Computed values

TASK on r2SCAN+rVV10 geometries run on 2H-MoS2 (P63/mmc) with F on 1% of the S sites (3.7×10²⁰ cm⁻³), bulk layered crystal, periodic array of neutral dopants, at the undoped r2SCAN+rVV10 lattice, site symmetry m, no spin-orbit coupling (remark: not checked against measurements; another form is close in energy, and other methods may prefer it) finished: calculated band center of the lowest spin-majority impurity band in the band gap, measured from the valence band maximum = 0.35 eV, calculated low-energy edge of the first majority-channel impurity band in the forbidden gap, referenced to the valence band edge = 0.34 eV, calculated lowest spin-majority gap impurity band, upper edge above the VBM = 0.35 eV, electron occupancy of the lowest spin-up (majority) impurity band in the gap = 100 %, percentage of the lowest majority-spin impurity band in the gap residing on F = 5 %, projection onto F's neighbours of the lowest-lying spin-majority in-gap impurity band = 63 %
TASK on r2SCAN geometries run on cubic BN (F-43m) containing 1.3×10²¹ cm⁻³ substitutional Ge on N sites (1.56% site fraction), ordered doping, neutral 3m-symmetry centers, lattice parameters constrained to undoped r2SCAN values, excluding spin-orbit coupling (remark: not checked against measurements; another form is close in energy, and other methods may prefer it) finished: calculated band center of the lowest spin-majority impurity band in the band gap, measured from the valence band maximum = 1.55 eV, calculated low-energy edge of the first majority-channel impurity band in the forbidden gap, referenced to the valence band edge = 1.36 eV, calculated lowest spin-majority gap impurity band, upper edge above the VBM = 1.94 eV, electron occupancy of the lowest spin-up (majority) impurity band in the gap = 100 %, percentage of the lowest majority-spin impurity band in the gap residing on Ge = 34 %, projection onto Ge's neighbours of the lowest-lying spin-majority in-gap impurity band = 27 %
HSE06 on r2SCAN geometries run on MgZnO2 (Pmc2₁) with 6.25% Mo substitution for Mg (1.3×10²¹ cm⁻³), ordered alloy, periodic array of neutral dopants, at the undoped r2SCAN lattice, site symmetry 1, no spin-orbit coupling (remark: not checked against measurements; another form is close in energy, and other methods may prefer it) finished: calculated band center of the lowest spin-majority impurity band in the band gap, measured from the valence band maximum = 1.87 eV, calculated low-energy edge of the first majority-channel impurity band in the forbidden gap, referenced to the valence band edge = 1.78 eV, calculated lowest spin-majority gap impurity band, upper edge above the VBM = 1.96 eV, electron occupancy of the lowest spin-up (majority) impurity band in the gap = 100 %, percentage of the lowest majority-spin impurity band in the gap residing on Mo = 75 %, projection onto Mo's neighbours of the lowest-lying spin-majority in-gap impurity band = 18 %
DFT-r2SCAN run on InGaZnO4 (R3m) containing 1.4×10²¹ cm⁻³ of Te_Ga defects (11.1% of Ga sites), crystal with separate Ga and Zn layers, neutral dopants in a periodic supercell, undoped r2SCAN lattice parameters, Cs site symmetry, without SOC (remark: not checked against measurements; another form is close in energy, and other methods may prefer it) finished: calculated band center of the lowest spin-majority impurity band in the band gap, measured from the valence band maximum = 0.24 eV, calculated low-energy edge of the first majority-channel impurity band in the forbidden gap, referenced to the valence band edge = 0.01 eV, calculated lowest spin-majority gap impurity band, upper edge above the VBM = 0.30 eV, electron occupancy of the lowest spin-up (majority) impurity band in the gap = 100 %, percentage of the lowest majority-spin impurity band in the gap residing on Te = 19 %, projection onto Te's neighbours of the lowest-lying spin-majority in-gap impurity band = 50 %
HSE06 on r2SCAN geometries run on monoclinic β-Ga2O3 (C2/m) with 8.33% of the Ga atoms replaced by Re (3.2×10²¹ cm⁻³), uncharged dopants in a regular array, each next to 6 oxygen atoms, r2SCAN lattice as before doping, SOC ignored (remark: not checked against measurements) finished: calculated band center of the lowest spin-majority impurity band in the band gap, measured from the valence band maximum = 2.88 eV, calculated low-energy edge of the first majority-channel impurity band in the forbidden gap, referenced to the valence band edge = 2.71 eV, calculated lowest spin-majority gap impurity band, upper edge above the VBM = 3.03 eV, electron occupancy of the lowest spin-up (majority) impurity band in the gap = 100 %, percentage of the lowest majority-spin impurity band in the gap residing on Re = 76 %, projection onto Re's neighbours of the lowest-lying spin-majority in-gap impurity band = 16 %
LAK on r2SCAN geometries run on 4H-SiC (P63mc) at a substitutional O doping level of 7.6×10²⁰/cm³ (1.56% of Si lattice sites), periodic array of neutral dopants, hexagonal site beside 4 C, at the undoped r2SCAN lattice, site symmetry m, no SOC (remark: not checked against measurements; another form is close in energy, and other methods may prefer it) finished: calculated band center of the lowest spin-majority impurity band in the band gap, measured from the valence band maximum = 0.06 eV, calculated low-energy edge of the first majority-channel impurity band in the forbidden gap, referenced to the valence band edge = -0.07 eV, calculated lowest spin-majority gap impurity band, upper edge above the VBM = 0.16 eV, electron occupancy of the lowest spin-up (majority) impurity band in the gap = 100 %, percentage of the lowest majority-spin impurity band in the gap residing on O = 14 %, projection onto O's neighbours of the lowest-lying spin-majority in-gap impurity band = 38 %